We ran DFT-HSE06 on the (110) surface of ytterbium(II) bromide (YbBr2) (Pbcn) (10.1 Å thick film) (remark: doubtful) and found that its VBM depth below vacuum is 5.59 eV. We ran DFT-HSE06 on a two-dimensional structure of H2Cd2O3 and found that its VBM depth below vacuum is 4.63 eV. When a two-dimensional structure of titanium dibromide (TiBr2) (C2/m) (3L) is calculated with DFT (LDA), the VBM depth below vacuum is 4.41 eV. When a two-dimensional structure of InGeS3 (P-31m) (2L) is calculated with HISS, the VBM depth below vacuum is 7.16 eV. When LuSF(11-20) surface (R-3m) (3.9 Å thick film) is calculated with DFT-r2SCAN, the VBM depth below vacuum is 6.91 eV. When ordered CdSn0.5Si0.5As2(100) surface (I-4) (6.0 Å thick film) is calculated with DFT-r2SCAN, the VBM depth below vacuum is 4.80 eV. We ran r2SCAN+D3(BJ) on a two-dimensional structure of PbZnTe2 (P3m1) (1L) (remark: doubtful) and found that its VBM depth below vacuum is 5.80 eV. We ran DFT-PBEsol on the (110) surface of In2AsSb (Pmc21) (15.4 Å film) and found that its VBM depth below vacuum is 4.66 eV. When the (001) surface of strontium molybdate (SrMoO4) (P2_1/c) (10.5 Å thick film) is calculated with DFT-PBEsol (remark: doubtful: the cell isn't fully relaxed), the VBM depth below vacuum is 7.34 eV. We ran DFT-PBEsol on a two-dimensional structure of RhGaSe3 and found that its VBM depth below vacuum is 5.51 eV. We ran DFT-r2SCAN on ilmenite-type zinc metastannate(10-11) surface (17.5 Å thick film) and found that its VBM depth below vacuum is 7.02 eV. We ran DFT-PBEsol on NaCaCoH6(110) surface (F-43m) (9.8 Å thick film) and found that its VBM depth below vacuum is 4.60 eV. We ran DFT-r2SCAN on the (010) surface of In3GaPSb3 (Cm) (11.1 Å film) and found that its VBM depth below vacuum is 4.90 eV. We ran DFT-r2SCAN on CsLaTe2(11-20) surface (R3m) (9.3 Å thick film) and found that its VBM depth below vacuum is 4.44 eV. We ran DFT-HSE06 on a (010) thin film of AgInTiS3 (around 8 Å in thickness, indices relative to the ordered structure's axes, outermost In exchanged for Li) (remark: doubtful: this k-mesh is coarse for a metal) and found that its VBM depth below vacuum is 4.80 eV. When the (11-20) surface of SrSn2Te3 (P-3m1) (9.0 Å film) is calculated with HISS, the VBM depth below vacuum is 4.73 eV.